substitutional Si on the site of a threefold Al with three N neighbours, near an interface of Si₃N₄ on polar Al₀.₂₅Ga₀.₇₅N, in the Al₀.₂₅Ga₀.₇₅N layer, 0.7 Å from its metal-polar (0001) boundary with Si₃N₄ (interface 1) by r2SCAN (remark: one site in one model; shallow levels aren't counted; the defect moves or rebonds away from this site) → energetically favoured charge state with EF at the top of the Al₀.₂₅Ga₀.₇₅N valence band 2 e, q(EF = E_CBM), Al₀.₂₅Ga₀.₇₅N 0.00 e
Al-on-Si substitution near the SiO₂/polar Al₀.₂₅Ga₀.₇₅N interfaces, 2.4 Å deep in a-SiO₂ beyond interface no. 1 (metal-polar Al₀.₂₅Ga₀.₇₅N(0001)), site bound to 4 O by HSE06 (remark: one site in one model; shallow levels aren't counted) → energetically favoured charge state with EF at the top of the Al₀.₂₅Ga₀.₇₅N valence band 1 e, q(EF = E_CBM), Al₀.₂₅Ga₀.₇₅N -1 e
N vacancy plus H close to the interface between Al₂O₃ and the (0001) face of Al₀.₂₅Ga₀.₇₅N, depth 1.5 Å in the Al₀.₂₅Ga₀.₇₅N, Ga-polar (0001) face against Al₂O₃, interface 1 by r2SCAN (remark: one site in one model; shallow levels aren't counted; the passivant doesn't stay bonded at the defect; includes a wider rearrangement of the stack; its depth differs with its charge) → energetically favoured charge state with EF at the top of the Al₀.₂₅Ga₀.₇₅N valence band 4 e, q(EF = E_CBM), Al₀.₂₅Ga₀.₇₅N 0.00 e